Simulation summary

Within r²SCAN ΔSCF on r²SCAN+rVV10 geometries, an Ir atom (bonded to 9 C) of gaseous (1,3-cyclohexadiene)(methylcyclopentadienyl)iridium (Ir(MeCp)(chd)) (isolated molecule) (remark: its lab check passed, but lacked some of these elements; less sure for a transition metal in a compound) is found to have a core-level Ir 4f7/2 binding-energy shift (relative to Ir bonded to 6 O in gaseous Ir(acac)3) of -0.62 eV, an initial-state part of the Ir 4f7/2 shift (relative to Ir bonded to 6 O in gaseous Ir(acac)3) of -0.61 eV and a final-state (screening) part of the Ir 4f7/2 shift (relative to Ir bonded to 6 O in gaseous Ir(acac)3) of -0.01 eV.

An Ir atom (bonded to 6 C, and to 3 Ir of the surface) of intact adsorbed (1,3-cyclohexadiene)(methylcyclopentadienyl)iridium on bare Ir(111) surface (coverage 0.98 per nm²) was studied in r²SCAN ΔSCF on r²SCAN+rVV10 geometries (remark: not checked against measurements; partly dissociated, with a bond stretched by over 18%; less sure for a transition metal in a compound), where its core-level Ir 4f7/2 binding-energy shift (relative to Ir bonded to 9 C in gaseous Ir(MeCp)(chd), after adding the adsorbate-free surface's work function) equals 0.15 eV, its initial-state part of the Ir 4f7/2 shift (relative to Ir bonded to 9 C in gaseous Ir(MeCp)(chd), after adding the adsorbate-free surface's work function) equals 2.80 eV and its final-state (screening) part of the Ir 4f7/2 shift (relative to Ir bonded to 9 C in gaseous Ir(MeCp)(chd), after adding the adsorbate-free surface's work function) equals -2.65 eV.

Within PBEsol ΔSCF on r²SCAN+rVV10 geometries, an Ir atom (in C10H14IrO4; bonded to 4 O, and to 2 N of the surface) of the adsorbed product of the step N-H* + Ir(acac)3 → N-Ir(acac)2* + Hacac on β-Si3N4(0001) (6.0 NH2/nm², 6.0 NH/nm²) (coverage 0.67 per nm²) (remark: not checked against measurements; the product may have lower forms; less sure for a transition metal in a compound) is found to have a core-level Ir 4f7/2 binding-energy shift (relative to Ir bonded to 6 O in gaseous Ir(acac)3) of -1.09 eV.